Formula & Symmetry & Method & Result \\
\hline
GdV$_{2}$Al$_{20}$ & Fd$\bar{3}$m & r²SCAN & ⟨V$_{Bader}$⟩(Gd) 17.8 Å^3; ⟨V$_{Bader}$⟩(V) 15.0 Å^3; ⟨V$_{Bader}$⟩(Al) 16.3 Å^3 \\
BiMnRhO$_{6}$ & P4$_{2}$nm & r2SCAN+U & ⟨V$_{Bader}$⟩(Bi) 12.9 Å^3; ⟨V$_{Bader}$⟩(Mn) 7.2 Å^3; ⟨V$_{Bader}$⟩(Rh) 11.3 Å^3; ⟨V$_{Bader}$⟩(O) 11.8 Å^3 \\
PrAgAl2 & R-3m & r²SCAN & ⟨V$_{Bader}$⟩(Pr) 22.2 Å^3; ⟨V$_{Bader}$⟩(Ag) 24.5 Å^3; ⟨V$_{Bader}$⟩(Al) 18.2 Å^3 \\
C$_{6}$H$_{8}$CdN$_{6}$O$_{6}$ & P2$_{1}$/c & r2SCAN+rVV10 & ⟨V$_{Bader}$⟩(Cd) 15.6 Å^3; ⟨V$_{Bader}$⟩(C) 6.9 Å^3; ⟨V$_{Bader}$⟩(O) 16.6 Å^3; ⟨V$_{Bader}$⟩(N) 14.5 Å^3; ⟨V$_{Bader}$⟩(H) 2.9 Å^3 \\